First-principles data

When a shorted capacitor of polar (Pca21) Hf0.5Zr0.5O2 (001) between Mo(110) electrodes (8 cation planes thick, ordered alloy, bcc Mo strained to fit the film, abrupt single-domain model, polarization counted from cubic fluorite, with Ti in place of the metal of the electrode's first plane at its top interface, at the top electrode) is calculated with spin-polarized r2SCAN+rVV10 on geometries relaxed without spin (remark: the same calculation in r2SCAN+rVV10 missed its lab check; a band edge is near the Fermi level in r2SCAN+rVV10, so carriers may spill into the film; electrons in the film probably pin an interface's barrier; includes any change in the interface's bonding), the n-type SBH difference between polarization states (away from minus toward the electrode) is 0.79 eV.